DFT results

| Crystal | Case | Method | Remark | Result |
|---|---|---|---|---|
| Ca-doped polar orthorhombic HfO2 (Pca2₁) with Ca on 3.12% of cation sites and charge-compensating vacancies on 1.56% of O sites | (001) epitaxial film, biaxial strain of +2%, alloy modelled by one Hf31CaO63 SQS, spatially uniform switching via a tetragonal structure | r2SCAN+rVV10 | the tetragonal structure is no minimum here, so the path may pass by others | average displacement of the anions with respect to the cations 0.495 angstrom; path-averaged effective charge of an anion -1.86 e |
| polar orthorhombic (Pca21) Hf0.5Zr0.5O2 with La on 6.25% of the cation sites and P on 6.25% of the cation sites | stress-free, one quasi-random Hf14Zr14La2P2O64 cell | LDA | the polar phase is strongly distorted; a more distorted form of the stress-free polar phase is lower; linear only in small fields | orientationally averaged static dielectric constant, clamped cell 36.5; clamped static relative permittivity along a (long axis) 22.6; constant-strain static dielectric constant, b-axis component 30.9; εc at fixed strain (static, polar axis) 56.0 |